Simulation summary

We ran r2SCAN on palladium titanium sulfide (PdTi6S12) (C2/m) and found that its ρ × λ (worst axis) is 101 ×10⁻¹⁶ Ω m².
When La4Rh2Au5 (P2/m) is calculated with r2SCAN, the B0 is 66 GPa.
We ran r2SCAN+U on iron indium oxide (Fe2InO4) (Cm) and found that its Fe–O nearest-neighbor distance is 2.03 Å and its In–O nearest-neighbor distance is 2.05 Å.
When sodium aluminum bromide (NaAlBr4) (Pnma) is calculated with r2SCAN+rVV10 shifted to the HSE06 gap, the RI at 589 nm (along a) is 1.76, the b-axis refractive index at 589 nm is 1.75 and the refractive index along the c axis at 589 nm is 1.75.
When Zr3SnC2 (P63/mmc) is calculated with r2SCAN, the atomic volume is 16.4 Å³ per atom.
We ran r2SCAN on Sc3Co8Al intermetallic (R3m) and found that its scandium 3d density of states at the Fermi energy per eV per scandium atom is 0.46, its cobalt 3d density of states at the Fermi energy per eV per cobalt atom is 1.20 and its aluminum 3p density of states at the Fermi energy per eV per aluminum atom is 0.52.
When Ba6IrBi2 intermetallic (P2_1/c) is calculated with r2SCAN+rVV10, the EFG tensor eigenvalue Vzz for Bi is -11.6 ×10²¹ V/m², the asymmetry parameter of the electric field gradient at Bi is 0.46, the unsigned quadrupole coupling constant (QCC) of Bi is 118 MHz and the position of the highest-frequency peak in the bismuth NQR spectrum is 19.3 MHz.
We ran r2SCAN on epsilon-Cu3Sb and found that its CIE L* is 84, its color coordinate a* is -1, its b* coordinate in CIELAB colour space is 1 and its CIELAB chroma is 1.
When MoPd5Zn4 intermetallic (P4/mmm) is calculated with r2SCAN, the number of 4d electrons per molybdenum atom in filled states is 5.2, the normalized first moment of the occupied Mo 4d projected density of states about EF is -2.46 eV, the number of 4d electrons per palladium atom in filled states is 9.5, the normalized first moment of the occupied Pd 4d projected density of states about EF is -3.40 eV, the number of 3d electrons per zinc atom in filled states is 10 and the normalized first moment of the occupied Zn 3d projected density of states about EF is -7.49 eV.
We ran HSE06 on cerium iron germanide (CeFe2Ge2) (I4/mmm) and found that its computed electronic band gap is 0.00 eV. Measurements on it find a band gap of 0 eV (ThCr2Si2 type, a metal, no gap).
We ran r2SCAN+rVV10 shifted to the HSE06 gap on Cs4PoS (P4/mmm) and found that its ordinary index no at 589 nm (E ⊥ c) is 2.07 and its refractive index along the c axis at 589 nm is 2.10.
We ran r2SCAN+rVV10 on Cs3La2US6 (C2/m) and found that its me* is 0.55 m₀.
We ran r2SCAN on ZrAgZnSn (Pmmm) and found that its imaginary part of the interband dielectric function at 3 eV is 14 and its imaginary part of the interband dielectric function at 5 eV is 10.
When BaAu4Zn2 (I4/mmm) is calculated with r2SCAN, the CIE L* is 84, the color coordinate a* is -3, the b* coordinate in CIELAB colour space is 1 and the CIELAB chroma is 3.
When potassium lead actinium chloride (KPbAcCl6) (P4_2nm) is calculated with r2SCAN+rVV10, the EFG tensor eigenvalue Vzz for K is 0.77 ×10²¹ V/m², the asymmetry parameter of the electric field gradient at K is 0.28, the unsigned quadrupole coupling constant (QCC) of K is 1.13 MHz, the position of the highest-frequency peak in the potassium NQR spectrum is 0.572 MHz, the EFG tensor eigenvalue Vzz for Pb is 4.68 ×10²¹ V/m² and the asymmetry parameter of the electric field gradient at Pb is 0.78.
When sodium indium protactinium bromide (NaInPaBr6) (P-31c) is calculated with r2SCAN+rVV10, the atomic volume is 35.7 Å³ per atom.
We ran r2SCAN+U on Sr3Ca5Mn5Ti3O24 (P1) and found that its computed electronic band gap is 1.22 eV.
When YRhCuSi2 (I-4m2) is calculated with r2SCAN, the σ_abs/V for a small spherical nanoparticle in water at λ = 400–700 nm is 23 μm²/μm³ and the σ_abs/V for a small spherical nanoparticle in water at λ = 700–1350 nm is 6.2 μm²/μm³.
When Ba2Co(BO3)2 (C2/m) is calculated with r2SCAN+U, the formation energy is -2.74 eV atom⁻¹.
When calcium platinum gallium phosphide (Ca2Pt7GaP3) (I-4m2) is calculated with r2SCAN, the formation energy is -0.93 eV atom⁻¹.
We ran r2SCAN+rVV10 on AgAsS3 (Pnma) and found that its computed min. direct gap is 1.40 eV.
When Ca2IrGe2 (C2/m) is calculated with r2SCAN, the imaginary part of the interband dielectric function at 0.5 eV is 20, the imaginary part of the interband dielectric function at 0.75 eV is 22, the imaginary part of the interband dielectric function at 1 eV is 17, the imaginary part of the interband dielectric function at 1.25 eV is 13, the imaginary part of the interband dielectric function at 1.5 eV is 12 and the imaginary part of the interband dielectric function at 2 eV is 14.
When silver manganese fluoride (Ag2MnF6) (P-3) is calculated with HSE06, the computed min. direct gap is 2.94 eV.
When Sr3Ca2Rh2 intermetallic (C2/m) is calculated with r2SCAN, the B0 is 26 GPa.
We ran r2SCAN+rVV10 on C16H15NO (P1) and found that its me* is 2.60 m₀.
When PuFe2Si2 (C2/m) is calculated with r2SCAN, the number of 6d electrons per plutonium atom in filled states is 2.8, the normalized first moment of the occupied Pu 6d projected density of states about EF is -3.35 eV, the number of 5f electrons per plutonium atom in filled states is 5.3, the normalized first moment of the occupied Pu 5f projected density of states about EF is -1.17 eV, the number of 3d electrons per iron atom in filled states is 6.8 and the normalized first moment of the occupied Fe 3d projected density of states about EF is -2.51 eV.
When actinium rhodium iodide (Ac2Rh2I) (P-6m2) is calculated with r2SCAN+rVV10, the number of 6d electrons per actinium atom in filled states is 2.0, the normalized first moment of the occupied Ac 6d projected density of states about EF is -2.75 eV, the number of 5f electrons per actinium atom in filled states is 0.3, the normalized first moment of the occupied Ac 5f projected density of states about EF is -2.86 eV, the number of 4d electrons per rhodium atom in filled states is 8.2 and the normalized first moment of the occupied Rh 4d projected density of states about EF is -2.65 eV.
We ran r2SCAN+U on lithium thallium manganese chloride (LiTl3Mn2Cl9) (P-3m1) and found that its average QTAIM atomic volume of Li is 3.6 Å^3, its average QTAIM atomic volume of Tl is 30.5 Å^3, its average QTAIM atomic volume of Mn is 10.1 Å^3 and its average QTAIM atomic volume of Cl is 27.8 Å^3.
When Mn3Ni12Zn intermetallic (P4/mmm) is calculated with r2SCAN, the manganese 3d density of states at the Fermi energy per eV per manganese atom is 0.19, the nickel 3d density of states at the Fermi energy per eV per nickel atom is 0.47 and the zinc 3d density of states at the Fermi energy per eV per zinc atom is 0.022.
When yttrium uranium nitride (Y3UN4) (I4/mmm) is calculated with r2SCAN, the total DOS at the Fermi energy calculated with SOC is 0.31 per eV per atom.
When sodium gold thorium selenide (NaAuThSe3) (Cmcm) is calculated with r2SCAN+rVV10, the computed min. direct gap is 1.66 eV and the computed band gap in the presence of spin-orbit coupling is 1.60 eV.
When La2Ni2Ir intermetallic (Immm) is calculated with r2SCAN (remark: metallic, and in good metals electrons carry most of the heat), the electron thermal conductivity ke at 300 K (WF law) is 8.1 W/(m K), the Pugh's ratio B/G is 6.41, the vl is 3.49 km s⁻¹, the S-wave velocity VS is 1.26 km s⁻¹, the vm is 1.43 km s⁻¹, the Debye temperature is 157 K and the κ_min is 0.46 W/(m K).